Calculated properties

According to r2SCAN, Sn on Hf's site next to interstitial N in monoclinic HfO2 in P21/c (charge -3, on the O site with 3 Hf at 2.04 to 2.14 Å) (remark: such values missed their lab check, which had only other elements) has an initial-state Hf 4f binding-energy shift from the perfect crystal (one atom 1.9 Å from the defect's centre) of -0.67 eV, an initial-state Hf 4f binding-energy shift from the perfect crystal (one atom 2.0 Å from the defect's centre) of -0.95 eV, an initial-state Hf 4f binding-energy shift from the perfect crystal (one atom 3.2 Å from the defect's centre) of -0.53 eV and an initial-state Hf 4f binding-energy shift from the perfect crystal (one atom 3.8 Å from the defect's centre) of -0.55 eV.